Simulation summary

PtSr2H4 (space group I4/mmm) was studied in r²SCAN, where its calculated least direct gap equals 1.49 eV. NF8Br (space group Cm) was studied in HSE, where its calculated least direct gap equals 5.66 eV. Within HSE, perovskite MgKF3 is found to have a calculated least direct gap of 10.02 eV. Cd2OF2 (space group Cc) was studied in HSE, where its calculated least direct gap equals 2.74 eV. Within optB86b-vdW, SbSeI (space group Pmn21) is found to have a calculated least direct gap of 0.31 eV. Within HSE, LuLiO2 (space group I41/amd) is found to have a calculated least direct gap of 5.89 eV. As measured, H2O (ice, P63/mmc) has an optical gap of 7.4 eV (ultraviolet absorption edge). ice XI (H2O) was studied in r²SCAN, where its calculated least direct gap equals 6.35 eV. Within HSE, ScAuMgS3 (space group P3m1) is found to have a calculated least direct gap of 3.15 eV. Within HSE, K2Te2 (space group P-62m) is found to have a calculated least direct gap of 1.70 eV. In experiments on AgSbTe2 (Fm-3m), the density is 7.12 g/cm³ (composition possibly Ag19Sb29Te52). Within HSE, AgSbTe2 (space group P3m1) is found to have a calculated least direct gap of 1.07 eV and a density of 6.37 g/cm³. Within HSE, HgI2-type ZnCl2 is found to have a calculated least direct gap of 5.42 eV. KAsS2 (space group Pc) was studied in HSE, where its calculated least direct gap equals 2.47 eV. Mg2BaF6 (space group Fm-3m) was studied in HSE, where its calculated least direct gap equals 9.72 eV. CuNaO (space group Cmcm) was studied in HSE, where its calculated least direct gap equals 2.61 eV and its density equals 3.34 g/cm³. La2S3O12 (space group C2/c) was studied in HSE, where its calculated least direct gap equals 7.45 eV. Tl5Te2Br (space group I4/mcm) was studied in r²SCAN, where its calculated least direct gap equals 0.43 eV.